An N atom (in C12H29N3Ta; bonded to C and Ta, and to Ti of the surface) of the adsorbed product of the step Ta(NtBu)(NEt2)3 → Ta(NtBu)(NEt2)2* + NEt2* on bare TiN(100) (coverage 0.86 per nm²) was studied in RPBE ΔSCF on r²SCAN+rVV10 geometries (remark: its lab check passed, but had no case like this; the product may have lower forms; the hole is probably overscreened in this small cell), where its N 1s core-level binding energy relative to EF (calibrated against one experimental peak) equals 397.44 eV and its ΔEB(N 1s) relative to the substrate line equals 0.22 eV. Within DFT (PBEsol), a single tin atom on the (10-10) face of ruthenium (remark: the same calculation in r2SCAN+rVV10 missed its lab check on barriers) is found to have a ΔE_hop, easy direction of 0.248 eV and an Ed (hopping, second easiest direction) of 1.158 eV.